Computed values

At the r2SCAN level, the (110) surface of Al<sub>2</sub>Ru<sub>3</sub>TaTi<sub>4</sub> in P4mm (8.5 Å film) shows a mean NN distance of 2.596 Å, a film thickness measured between the outermost atomic centers of 6.745 Å and a minimum distance between any two atoms of 2.468 Å. At the HSE12s level, a sheet of HfTaTi2Se8 in Cm (1 layer) shows a calculated bandgap energy of 0.00 eV. According to r2SCAN, the point defect Pd<sub>Pt</sub> (site 1 of 2) in Au<sub>3</sub>Pt<sub>4</sub> in R-3m (6.25% Pd) has a unit cell dimension a of 2.824 Å, a unit-cell parameter c of 49.24 Å, an average distance from the dopant site to its 12 nearest neighbors of 2.825 Å and a ΔV<sub>atom</sub>/V<sub>atom</sub> of -0.118 %. At the HSE06 level, Ba2LaRuS2O4 in I4/mmm (remark: not the ground state) shows a net magnetization of 0.30 Bohr magnetons per atom. At the optPBE-vdW level, the (100) surface of NpCuPO in P4/nmm (3.7 Å film) shows a net magnetization of 0.79 Bohr magnetons per atom. At the WC level, the (010) surface of Ca<sub>2</sub>O<sub>4</sub>Zr in Pbam (4.9 Å film) shows an ionization energy of 4.54 eV. At the PBEsol level, Cd<sub>8</sub>S<sub>4</sub>SeTe<sub>3</sub> in Cm shows a formation energy per atom of -0.49 eV atom⁻¹. According to r2SCAN, Se<sub>8</sub>SiTa<sub>4</sub> in F-43m has a formation energy per atom of -0.75 eV atom⁻¹. According to r2SCAN0, the neutral point defect V<sub>N</sub> (site 1 of 4) in Al<sub>5</sub>GaN<sub>4</sub>P<sub>2</sub> in P3m1 (36-atom cell) (remark: doubtful) has a net magnetic moment of the simulation cell (spin only) of 0.333 Bohr magnetons and a maximum local spin moment of 0.028 Bohr magnetons. According to HSE06, the (100) surface of O<sub>6</sub>TiZr<sub>2</sub> in P4<sub>2</sub>/mnm (9.5 Å film) has a mean NN distance of 1.928 Å, a film thickness measured between the outermost atomic centers of 9.282 Å and a minimum distance between any two atoms of 1.810 Å. According to r2SCAN, the neutral point defect V<sub>In</sub> (site 4 of 4) in As<sub>7</sub>Ga<sub>4</sub>In<sub>4</sub>Sb in Pm (32-atom cell) has an average outward movement of the atoms coordinating the defect site of -0.247 Å and a largest displacement of a host atom of 0.300 Å. At the r2SCAN+D4 level, the neutral point defect S<sub>P</sub> in a sheet of AlPSSi (48-atom cell) (remark: doubtful) shows an electron affinity χ of 4.33 eV.